First-principles data

Y₅Lu₃Sb₈ (space group R3̄m) by PBEsol → average volume per atom 28.0 Å3/atom
CsInBiH (space group P3m1) by sX-LDA (remark: doubtful: the gap is so narrow that the bands may be crossed or inverted) → computed direct gap E_g,dir 0.125 eV
CoNi₂Pd (space group P4/mmm), +1% biaxial strain in the (001) plane by MACE-MPA-0 (machine-learned potential) → energy relative to the unstrained structure 1.783 meV atom⁻¹, avg. in-plane stress (+ = tension) 2.250 GPa
C₂H₈N₆NiS₂ (space group P2₁/c), at 4 GPa by r2SCAN+rVV10 → computed VBM–CBM gap 1.82 eV
Ca₂MgNi₄Al₃ (space group P4̄m2) by vdW-DF2 → computed VBM–CBM gap 0.00 eV
CaAg₂SnSe₄ (space group I4̄2m) by PET-OMAD-S (machine-learned potential) → average volume per atom 28.2 Å3/atom
FeZnZr₂O₆ (space group R3) by PBEsol → highest spin moment of any atom 3.495 μ_B
Sc₂AuAl (space group P4/mmm) by HSE06 → electronic density of states near the Fermi level (within about 0.2 eV) 0.426 states/eV per atom, mean Fermi speed 5.427 10⁵ m/s, polycrystalline Young's modulus (Hill) 122.8 GPa, elastic constant C11 142.2 GPa, elastic constant C12 58.16 GPa, elastic constant C13 80.72 GPa